Calculated properties

InGaZnO<sub>4</sub> in the amorphous phase, O atom (bonded to 3 Ga; 3.56 Å from the defect) at interstitial H (charge -1; as H on metal; nearest metals Zn at 1.6 Å, Zn at 1.7 Å, Ga at 2.5 Å, Ga at 2.8 Å and In at 3.5 Å) by LAK on r2SCAN geometries (remark: such values missed their lab check; a learned potential made the glass; usually not the lowest form at this charge; includes a lasting rearrangement of the glass) -> quadrupole coupling C_Q of ¹⁷O 5.41 MHz